Q: What does DD-RSH-CAM give for H_Te in 2H-MoTe2 (remark: this method missed its lab check on levels)?
A: The photoluminescence linewidth at 300 K for recombination of a valence-band hole with the defect in charge state -1 is 0.19 eV.

Q: What does scalar-relativistic r²SCAN give for the Zn–Os pair (neutral atoms, isolated) (lowest-energy electronic solution found, interaction potential in units of the bare nucleus–nucleus Coulomb energy) (remark: not checked against measurements)?
A: The V(r)/[Z₁Z₂e²/(4πε₀r)] at a separation of 0.35 Å is 0.0848, the V(r)/[Z₁Z₂e²/(4πε₀r)] at a separation of 0.4 Å is 0.0656, the V(r)/[Z₁Z₂e²/(4πε₀r)] at a separation of 0.45 Å is 0.0518, the V(r)/[Z₁Z₂e²/(4πε₀r)] at a separation of 0.5 Å is 0.0414, the V(r)/[Z₁Z₂e²/(4πε₀r)] at a separation of 0.6 Å is 0.0262 and the V(r)/[Z₁Z₂e²/(4πε₀r)] at a separation of 0.7 Å is 0.0166.

Task: estimate the PBE0-D3(BJ)//ωB97X-D3(BJ) result for the gas-phase dissociative electron attachment e⁻ + 1,3-C4F6 → C2F3⁻ + C2F3 (parent molecule: hexafluoro-1,3-butadiene) (remark: not checked against measurements).
Answer: thermodynamic energy threshold E_thr at 0 K 3.20 eV

Task: estimate the r²SCAN with semicore states result for an O atom (bonded to 1 In, 1 Ga and 1 Zn at 1.81 to 2.15 Å) in a-InGaZnO4 at a low density of 4.75 g/cm³ (pristine structure from quench run 7) (remark: such values missed their lab check; a learned potential made the glass).
Answer: C_Q(¹⁷O) 5.07 MHz

Task: estimate the PBE0-D3(BJ) on r²SCAN+rVV10 geometries result for one HCl molecule in amorphous fluorinated silicon oxide (SiOF) with 7 at.% fluorine (simulation cell Si36F8O68) (at the migration bottleneck of one model cell, inside a ring containing 11 Si and 11 O, centre 2.2 Å from the nearest atom of the guest-free glass, minimum guest–host distance 2.31 Å (H–F)) (remark: not checked against measurements; the glass is a bond-switching model).
Answer: permeation activation energy EP (maximum along the most favorable pathway through the glass, measured from the free gas) 0.68 eV and percolation barrier for diffusion through the glass, measured from the deepest site 1.06 eV

Q: What does harmonic transition-state theory on RPBE//rev-vdW-DF2 give for the reaction CO2* → CO* + O* on Al-terminated Al3Ta(110) (remark: the saddle has no imaginary mode on a rigid slab; a lower minimum than the products' lies just after the saddle)?
A: The log10 of the reverse rate coefficient in s⁻¹ per surface site at 300 °C, for unit coverages of the reacting species is 4.2.

Task: estimate the HSE06 on r²SCAN geometries result for a Ga atom (bonded to 5 O; 3.09 Å from the defect) at an O vacancy holding one H (charge +1; as H on metal; the missing O was bonded to 1 In, 1 Ga and 1 Zn; nearest metals Ga at 1.8 Å, In at 2.1 Å, Zn at 2.5 Å, Ga at 2.8 Å and Zn at 3.4 Å) in amorphous 1:2:1 indium-gallium-zinc oxide (remark: such values missed their lab check; a learned potential made the glass).
Answer: ⁷¹Ga NMR quadrupolar coupling parameter C_Q 8.4 MHz

Q: What does rev-vdW-DF2 give for H at a subsurface interstitial site of the Co/Si-terminated CoSi(100) surface (8 H* per cell, areal density 10.3 nm⁻², weakest-binding one moved to its minimum-energy site 2.15–4.3 Å under the surface, other H* staying adsorbed) (remark: metastable, as a structure with two adatoms bonded lies lower)?
A: The frequency ν of the softest of the three localized H modes with the host held fixed is 1024 cm⁻¹, the intermediate frequency among the three frozen-host vibrational modes of the hydrogen atom is 1129 cm⁻¹ and the highest of three vibrational eigenfrequencies with only the H atom free to move is 1152 cm⁻¹.

Q: What does r²SCAN give for an In atom (neighbours O at 2.13, 2.15, 2.17, 2.23, 2.32 and 2.36 Å; nearest metal Zn at 3.15 Å; 5.19 Å from the defect) at an O vacancy holding one H (charge 0; as H on metal; the missing O was bonded to 1 In and 2 Zn; nearest metals In at 1.7 Å, Zn at 2.2 Å, Zn at 2.5 Å, Zn at 2.6 Å and Zn at 3.1 Å) in amorphous In-Zn oxide (In:Zn = 1:5) (remark: a learned potential made the glass; this form is never the stable one in HSE06)?
A: The integrated s spin density within the atom's PAW sphere is -0.001 electrons, the p component of the local spin magnetization in the PAW sphere is 0.000 electrons and the d-projected spin population within the atomic PAW sphere is 0.001 electrons.

Task: estimate the HSE06 result for V_O with added N near the a-HfO2/a-InGa3Zn2O8 interface (at a depth of 1.0 Å in amorphous HfO2 from interface 1) (remark: one site in one model).
Answer: total spin magnetic moment (q = 0) 1 Bohr magnetons, length of the shortest bond formed by the N atom, with Hf, charge state 0 2.091 angstrom, intrinsic atomic orbital (IAO) partial charge of N in charge state 0 -0.68 e and maximum Hirshfeld spin moment on a single atom (N), charge state 0 0.74 Bohr magnetons

Q: What does HSE06-D3(BJ)//r²SCAN+rVV10 give for the reaction Al(acac)* + F* + Sn(acac)2(g) → Al(acac)2* + SnF(acac)(g) at a top Al atom (originally bonded to 3 O and 3 F) on α-Al2O3(0001) slab with a fluorinated surface holding 15.3 F per nm² (1.37 nm² surface cell) (remark: not checked against measurements; a state may be metastable)?
A: The ΔE_uptake of the ligand is -0.27 eV.

Task: estimate the r²SCAN+rVV10 result for the NF3 adsorption complex on clean Cu(111) (adsorbed as the whole molecule, 1.14 per square nanometre) (remark: this method missed its lab check; at best metastable, as a reacted form is lower in r2SCAN+rVV10).
Answer: adsorption energy (negative if bound) -0.22 eV

Q: What does HSE06 ΔSCF on r²SCAN+rVV10 geometries give for a surface O atom (bonded to 3 Hf, and to Hf of the adsorbate; 3.7 Å below the adsorbate-free surface's top heavy atom; one of 2 alike) beside intact adsorbed HfF4 on amorphous HfO2 with a surface OH density of 6.7 nm⁻² (surface concentration Γ = 0.84 nm⁻²) (remark: its lab check passed, but had no case like this; one small patch, and a learned potential made the glass)?
A: The O 1s XPS binding energy referred to the vacuum level of the surface before adsorption and calibrated to a single measured peak is 535.00 eV and the XPS chemical shift of O 1s from the substrate component is 0.65 eV.

Q: What does rev-vdW-DF2 give for Ni(PF3)4* → Ni(PF3)3* + PF3* on the Al/Ni-terminated NiAl(110) surface with 12.2 preadsorbed Al atoms/nm² (surface cell area 1.64 nm²) (remark: this method missed its lab check on clean surfaces' barriers)?
A: The activation energy from the adsorbed reactant is 1.01 eV, the Ea,app (from the gas-phase reactant) is 0.53 eV and the difference in gas-referenced transition-state energy between the covered and clean surfaces (covered − clean) is -0.31 eV.

Q: What does r²SCAN+rVV10 give for one HCl molecule in Si40C44H60 model of a-SiC:H at 42 at% H (transition-state geometry, bottleneck of one simulation cell, centered 1.48 Å from the nearest atom of the unperturbed host, shortest guest–host contact 0.96 Å (H···H)) (remark: the glass is a bond-switching model; for the intact gas, which may also react with the glass; the gas reacts beyond the saddle)?
A: The net Bader charge on the molecule is -0.26 e, the length of the intramolecular bond (r_intra) is 1.466 angstrom, the max. glass-atom displacement is 1.16 angstrom and the glass strain energy is 1.63 eV.

Q: What does rev-vdW-DF2 give for CCHCCHCO* dissociation into CHCCHC* and CO* on Ir(111) (remark: not checked against measurements)?
A: The reaction energy E_rxn, non-interacting separate adsorbates is -0.67 eV.